Ge3C (space group P-4m2), sheared by +2.4% between the [100] and [001] axes by PBE -> average nearest-neighbor distance ⟨dNN⟩ 2.181 Å, shortest C–X distance (X in the first shell) 2.109 Å, longest C bond length in the first coordination shell 2.137 Å
TiSnS4 (space group Imma), +1% uniaxial strain along [001], other dimensions held by PBE -> average nearest-neighbor distance ⟨dNN⟩ 2.485 Å, shortest Sn–X distance (X in the first shell) 2.573 Å, longest Sn bond length in the first coordination shell 2.646 Å
HgCdSeTe (space group R3m), using the HgZnSeTe cell parameters by PBE -> average nearest-neighbor distance ⟨dNN⟩ 2.646 Å, Cd-site bond length averaged over the 4 nearest neighbours 2.702 Å
HfZrSi2N4O2 (space group P1), on the lattice of HfGeSi2N4O2 by PBE -> average nearest-neighbor distance ⟨dNN⟩ 1.773 Å, Zr-site bond length averaged over the 4 nearest neighbours 2.030 Å
Ta5MoC6 (space group C2/m), sheared by +3.6% between the [010] and [001] axes by PBEsol -> average nearest-neighbor distance ⟨dNN⟩ 2.187 Å, shortest Mo–X distance (X in the first shell) 2.184 Å, longest Mo bond length in the first coordination shell 2.236 Å
RbAu3PI (space group P3m1), sheared by +1.5% between the [11-20] and [0001] axes by PBEsol -> average nearest-neighbor distance ⟨dNN⟩ 2.586 Å
RuCoNi2Si8 (space group Cmmm), +2.25% biaxial strain in the (001) plane, other dimensions held by PBE -> average nearest-neighbor distance ⟨dNN⟩ 2.380 Å, shortest Si–X distance (X in the first shell) 2.370 Å, longest Si bond length in the first coordination shell 3.022 Å
Ir by LDA (remark: doubtful) -> average nearest-neighbor distance ⟨dNN⟩ 2.689 Å, Ir-site bond length averaged over the 12 nearest neighbours 2.689 Å
BiSbSe3, two-dimensional (2D) nanosheet, in-plane strain: +2%, biaxial by PBE -> average nearest-neighbor distance ⟨dNN⟩ 2.878 Å, height difference Δz between the highest and lowest atoms 6.855 Å, shortest Se–X distance (X in the first shell) 2.791 Å, longest Se bond length in the first coordination shell 3.088 Å
CoNiGe2 (space group Pmn21), sheared by +4.5% between the [001] and [010] axes by r2SCAN -> average nearest-neighbor distance ⟨dNN⟩ 2.315 Å, shortest Co–X distance (X in the first shell) 2.293 Å, longest Co bond length in the first coordination shell 2.907 Å
ZrO2 (space group P42/nmc), uniaxial strain ∥ [110]: +1%, transverse dimensions constant by PBE -> average nearest-neighbor distance ⟨dNN⟩ 2.081 Å, shortest O–X distance (X in the first shell) 2.081 Å, longest O bond length in the first coordination shell 2.081 Å
Sc6GaN7 (space group R-3m), using the Sc6InN7 cell parameters by PBE -> average nearest-neighbor distance ⟨dNN⟩ 2.265 Å, Ga-site bond length averaged over the 6 nearest neighbours 2.222 Å
rutile ZnF2 (space group P42/mnm), sheared by +1.5% between the [001] and [100] axes by PBE -> average nearest-neighbor distance ⟨dNN⟩ 2.062 Å, shortest F–X distance (X in the first shell) 2.062 Å, longest F bond length in the first coordination shell 2.078 Å
InGa2Al3N6 (space group P3m1), sheared by +2.25% between the [1-100] and [0001] axes by PBEsol -> average nearest-neighbor distance ⟨dNN⟩ 1.925 Å, shortest Ga–X distance (X in the first shell) 1.927 Å, longest Ga bond length in the first coordination shell 1.961 Å
Sr4ZrTi3O12 (space group Pmmm), +1% (010) biaxial strain, out-of-plane dimension fixed by r2SCAN -> average nearest-neighbor distance ⟨dNN⟩ 2.125 Å, shortest Zr–X distance (X in the first shell) 2.017 Å, longest Zr bond length in the first coordination shell 2.085 Å
PtPd2NiSi4 (space group P4mm), -3.6% (001) biaxial strain, out-of-plane dimension fixed by PBEsol -> average nearest-neighbor distance ⟨dNN⟩ 2.377 Å, shortest Pd–X distance (X in the first shell) 2.421 Å, longest Pd bond length in the first coordination shell 2.802 Å